{"compound": "the reaction (Cp)* + O* → cyclo[CCHCHCHCH]* + OH* on Pt(111)", "method": "rev-vdW-DF2", "remark": "this method missed its lab check", "reaction barrier referenced to the separately adsorbed reactants [eV]": 1.66}
{"compound": "surface reaction MoO2Br2* + SiI3* → MoO2Br* + SiBrI3* on an Si-terminated (10-11) slab of hexagonal MoSi2", "method": "rev-vdW-DF2", "remark": "this method missed its lab check; the surface itself rearranges; an adsorbate has partly split; close to its periodic image, so may depend on the cell's size; further bonds break past the saddle", "reaction barrier referenced to the separately adsorbed reactants [eV]": 1.28}